Simulation summary

[RPBE] H diffusion along the Σ5 (310)[001] symmetric tilt grain boundary in bcc Mo (remark: the same calculation in r2SCAN missed its lab check): ΔE_seg (reference: most stable solute site in bulk Mo, negative = segregation favored) = -0.74 eV